TaPb7Li8K8F48 (space group #5) by PBE0 => calculated band-gap energy 2.23 eV
InBiO4 (space group #65) by HSE06 => calculated band-gap energy 0.73 eV
NbCoSr4O8 (space group #65) by HSE06 => calculated band-gap energy 3.69 eV
wurtzite-stannite copper zinc silicon selenide by HSE06 => calculated band-gap energy 1.73 eV [lab value: band gap 2.15 eV (wurtz-stannite, indirect, E perpendicular to c, extrapolated to 0 K)]